Computed values

compound, system, theory, remark, "energy of the transition state less that on the clean surface, both relative to the gas [eV]"
Ru(CH2CHCHCH2)(CO)3* dissociation to Ru(CH2CHCHCH)(CO)3* + H* on CO/Ru(0001) with 7.5 CO species/nm², 1.59 nm² of surface per periodic cell, RPBE//rev-vdW-DF2, it binds differently on the clean surface, 3.41
the reaction Rh(C2H4)2(acac)* → Rh(C2H4)2* + acac* on Rh(211) precovered with 7.9 NH per nm², "1.78 nm² cell, acac: acetylacetonate", optB88-vdW//rev-vdW-DF2, the same calculation in rev-vdW-DF2 missed its lab check on clean surfaces' barriers; it binds differently on the clean surface, 2.78
H2O2* dissociation to OOH* + H* on C6H6/Mo(110) with 1.7 C6H6 species/nm², 1.75 nm² of surface per periodic cell, rev-vdW-DF2, "this method missed its lab check on clean surfaces' barriers; only an estimate, as no saddle converged; a reactant or product has no intact minimum; the clean surface's cell may differ in width; the clean surface's value is doubtful", 0.15